Simulation summary

Formula, Symmetry, System, Functional, Result
Mo3TiC2N2, "P-6m2, No. 187", -, PBEsol, density of states within about 0.4 eV of the Fermi level 0.515 states/eV per atom
Ir2Yb, "Fd-3m, No. 227", "neutral ytterbium antisite on the iridium site, 24-atom cell, Ir-rich", MACE-MPA-0 (machine-learned potential), formation energy 2.57 eV